When CuNiIr4 (P3m1) is calculated with PET-OMat-S (machine-learned potential), the minimum optical phonon frequency ω_min at the Γ point (imaginary modes negative) is 47.11 cm-1.
We ran GGA-PBEsol on C15 Ni2Y and found that its minimum optical phonon frequency ω_min at the Γ point (imaginary modes negative) is 131.4 cm-1.
We ran SevenNet-l3i5 (machine-learned potential) on NiCo3Zr2Si4 (C222) and found that its minimum optical phonon frequency ω_min at the Γ point (imaginary modes negative) is 95.37 cm-1.
When Co3Ni4 (C2/m) is calculated with PET-OMat-S (machine-learned potential), the minimum optical phonon frequency ω_min at the Γ point (imaginary modes negative) is 161.8 cm-1.